Within DFT (r2SCAN), boron substituting for nitrogen in β-N4Si3 (2c position of the N sublattice (on the triad axis), uncharged defect, B displaced from the site on relaxation) is found to have a distance of the boron atom from its nominal lattice position of 0.63 Å.
the reaction cyclo[CH2CH2CH2CHCH]* → cyclo[CH2CH2CHCHCH]* + H* on Rh(111) was studied in harmonic transition-state theory on optB88-vdW//rev-vdW-DF2 (remark: the same calculation in rev-vdW-DF2 missed its lab check on barriers), where its base-10 logarithm of the forward reaction rate constant in s⁻¹ at 200 °C equals 8.3, its base-10 logarithm of the forward reaction rate constant in s⁻¹ at 300 °C equals 9.1, its base-10 logarithm of the forward reaction rate constant in s⁻¹ at 400 °C equals 9.7, its log10 of the reverse rate constant in s⁻¹ at 300 °C, per site at unit coverages equals 6.7 and its log10 of the reaction probability per incident gas molecule at 300 °C equals 0.0.
La2O3 (P-3m1) (A-type structure, in shear on (0001) along [-12-10], other stresses relaxed) was studied in DFT (r2SCAN) (remark: the indices depend on the axes' setting, which may be turned 180° about c from the usual one), where its true (Cauchy) shear stress when sheared by 21% equals 5.04 GPa.
Within scalar-relativistic Hartree-Fock, an isolated pair of neutral Zn and La atoms (lowest electronic state found, relative to the separate atoms) (remark: not checked against measurements) is found to have an interaction energy ΔE_int at 0.7 Å of 778.6 eV, an interaction energy ΔE_int at 0.8 Å of 465.5 eV, an interaction energy ΔE_int at 0.9 Å of 281.9 eV, an interaction energy ΔE_int at 1 Å of 176.8 eV, an interaction energy ΔE_int at 1.1 Å of 115.4 eV and an interaction energy ΔE_int at 1.2 Å of 77.75 eV.